{"formula": "B2 ScPt", "sg": "Pm-3m", "case": "(110) surface, 11.5 Å film", "xc": "PET-OMAD-S (machine-learned potential)", "specific surface energy [J m-2]": 1.23}
{"formula": "AgBC4N4", "sg": "P-43m", "case": "Ag-site Ca, 1 in every 4 substituted", "xc": "PBEsol", "a [Å]": 5.734, "average of the 4 shortest interatomic distances from the doping site [Å]": 2.320, "change in average atomic volume [%]": 2.404}